Ta occupying Si sites at the (011) twin plane in C54 TiSi2, 0.88 solute atoms nm⁻², cell setting with a shortest and c longest by DFT (r2SCAN) → shortest tantalum-silicon distance 2.50 Å, shortest tantalum-titanium distance 2.60 Å, Bader-analysis charge state of the tantalum solute (negative = electrons gained) 0.39 e, expansion normal to the boundary relative to the clean boundary 0.06 Å